DFT results

Crystal; Case; Theory; Remark; Result
wurtzite-structure AlN containing 16.7 at.% gallium and 16.7 at.% yttrium relative to total cations; zero pressure, one Al32Ga8Y8N48 SQS; PBEsol; the same calculation in HSE06 missed its lab check; calculated bandgap (counting any defect levels) 2.77 eV
T-phase PtS2 homobilayer with parallel AA stacking; stacking order: bottom → top, anions: uppercase; r2SCAN+rVV10; not checked against measurements; calculated bandgap 1.23 eV
HfO2, tetragonal, S.G. P42/nmc, 50% of cation sites occupied by Zr; zero pressure, one Hf16Zr16O64 SQS; r2SCAN; -; calculated bandgap (counting any defect levels) 4.83 eV
non-polar orthorhombic (Pbcn) ZrO2 with Mo on 12.5% of the cation sites and compensating vacancies on 6.25% of the cation sites; stress-free, one quasi-random Zr26Mo4O64 cell; HSE06 on r2SCAN+rVV10 geometries; not checked against measurements; calculated bandgap (counting any defect levels) 3.26 eV
zinc blende Al0.67Sc0.33N doped with 16.7% La on the cation sites; zero pressure, one Al24Sc16La8N48 SQS; PBEsol; the same calculation in HSE06 missed its lab check; calculated bandgap (counting any defect levels) 2.10 eV
planar layered-hexagonal AlN, constrained flat; at its own relaxed lattice constants; r2SCAN; the same calculation in HSE06 missed its lab check; calculated bandgap 4.05 eV
antipolar Pbca phase of ZrO2 with 6.25% Ge substitution on the cation sublattice; in-plane lattice fixed to the polar phase's (111) plane at -1% biaxial strain, most stable orientation of this phase, one Zr30Ge2O64 special quasirandom structure; PBEsol; not checked against measurements; calculated bandgap (counting any defect levels) 3.29 eV
Hf0.5Zr0.5O2:Ti (Pca2₁, Ti on 6.25% of cation sites); (001) film, 0% biaxial strain, Hf15Zr15Ti2O64 SQS cell, homogeneous polarization switching via Pbcm with O crossing the cation planes; HSE06 on r2SCAN+rVV10 geometries; -; calculated bandgap (at the transition state) 4.72 eV
anatase cell of 8 TiO2 units with 2 of its O sites occupied by N and 1 left vacant; most stable of the configurations tested, unstressed C2/m structure; PBEsol; not checked against measurements; calculated bandgap 1.62 eV
perovskite CaTiO3 with 2 Al for Ti and 1 O vacancy in 8 formula units; lowest arrangement found, stress-free, space group P1; HSE06 on r2SCAN+rVV10 geometries; not checked against measurements; calculated bandgap 3.81 eV
wurtzite AlN alloyed with Mg at 4.17% of the metal sites and O at 4.17% of the non-metal sites; fully relaxed, one Al46Mg2N46O2 SQS, uniform switching through the layered hexagonal (P6_3/mmc) structure; HSE06 on r2SCAN+rVV10 geometries; -; calculated bandgap (at the transition state) 4.56 eV
polar Pca2₁ phase of Hf0.5Zr0.5O2 with 6.25 cat.% Ba and compensating vacancies on 3.12% of O sites; (001) film, in-plane biaxial strain +2%, a single quasi-random Hf15Zr15Ba2O62 configuration; HSE06 on r2SCAN+rVV10 geometries; not checked against measurements; calculated bandgap (counting any defect levels) 5.18 eV
Y-doped wurtzite GaN with Y on 16.7% of cation sites; zero stress, one Ga40Y8N48 SQS supercell, best unconstrained minimum-energy path found for switching 48 f.u.; HSE06 on r2SCAN+rVV10 geometries; -; calculated bandgap (at the transition state) 2.86 eV
zinc blende Al0.75Sc0.25N doped with 2.08% Gd on the cation sites; zero pressure, one Al35Sc12GdN48 SQS; r2SCAN; "the same calculation in HSE06 missed its lab check; 4f levels left out"; calculated bandgap (counting any defect levels) 3.20 eV
(Zn, Nb) co-doped layered hexagonal GaN with 8.33% Zn and 4.17% Nb on the cation sites, layers held flat; zero pressure, one Ga42Zn4Nb2N48 SQS; HSE06 on r2SCAN+rVV10 geometries; this method missed its lab check; calculated bandgap (counting any defect levels) 2.62 eV
cubic rocksalt (B1) GaN with 8.33% dysprosium substitution on the cation sublattice; zero pressure, one Ga44Dy4N48 SQS; HSE06 on r2SCAN+rVV10 geometries; "this method missed its lab check; 4f levels left out"; calculated bandgap (counting any defect levels) 1.82 eV